Simulation summary

Ba3Fe2O6 (I4/mmm), (001) surface, ending in O over Ba, from the bulk band edges / r2SCAN+U / EA: 1.67 eV
orthorhombic Sb₂Se₃ (Pnma), Y atom occupying a Sb lattice site, 4c site (0.03, 0.25, 0.17), most favorable growth conditions for this defect / r2SCAN+rVV10 with HSE06 band edges / E_form (EF at midgap): 0.22 eV